Compound, Symmetry, System, Functional, Remark, Result
CoFeNi6, #225, -, PBEsol, -, DOS near E_F (about ±0.2 eV) 1.206 states/eV per atom; spin polarization near E_F -76.28 %; largest atomic spin magnetic moment 2.810 Bohr magnetons
TaNbCN, #25, uniaxial strain ε = +2% along [010], r2SCAN, -, DOS near E_F (about ±0.2 eV) 0.532 states/eV per atom; Fermi-surface average of v_F 3.711 10⁵ m/s; strain energy E_s 6.620 meV/atom; uniaxial normal stress (compression negative) 9.278 GPa
SrCd, Pm-3m, -, RPBE, -, DOS near E_F (about ±0.2 eV) 0.778 states/eV per atom; Fermi-surface average of v_F 5.570 10⁵ m/s
HfZrVSe6, -, "sheet, +0.5% biaxial strain in its plane", PBEsol, -, DOS near E_F (about ±0.2 eV) 0.644 states/eV per atom; spin polarization near E_F 34.75 %; largest atomic spin magnetic moment 1.693 Bohr magnetons
NbRhCoAg, #47, (001)-plane biaxial strain: +2%, revTPSS, -, DOS near E_F (about ±0.2 eV) 0.272 states/eV per atom; Fermi-surface average of v_F 3.671 10⁵ m/s
In2GaFeTe6, #187, -, PBEsol, -, DOS near E_F (about ±0.2 eV) 0.613 states/eV per atom; spin polarization near E_F -23.91 %; largest atomic spin magnetic moment 2.175 Bohr magnetons
Fe2ZrSi2, #139, "under biaxial strain of +2.4% in the (001) plane, other dimensions fixed", r2SCAN, -, DOS near E_F (about ±0.2 eV) 0.591 states/eV per atom
Ta2NbCN2, #187, -, PBEsol, -, "DOS near E_F (about ±0.2 eV) 0.398 states/eV per atom; polarization-averaged intraband plasma energy 3.964 eV; bare in-plane plasma frequency ω_p,ab 4.614 eV; (ρλ)_avg over directions 13.81 10⁻¹⁶ Ω m²; ab-plane ρ × λ 10.54 10⁻¹⁶ Ω m²"
Nb3W2Mo, #156, uniaxial strain ε = -1.6% along [11-20], PBE, -, DOS near E_F (about ±0.2 eV) 0.642 states/eV per atom; strain energy E_s 3.018 meV/atom; uniaxial normal stress (compression negative) -3.317 GPa
CeCdCuO4, #107, uniaxial strain ε = +0.5% along [110], PBEsol, -, DOS near E_F (about ±0.2 eV) 0.162 states/eV per atom; strain energy E_s 0.201 meV/atom; uniaxial normal stress (compression negative) 1.263 GPa
MgSbBiS, P4/nmm, at 3 GPa, LDA, -, DOS near E_F (about ±0.2 eV) 0.124 states/eV per atom
rhombohedral Sb, #166, -, PBE, "doubtful: the k-mesh, or the interpolation on it, may be too coarse", DOS near E_F (about ±0.2 eV) 0.064 states/eV per atom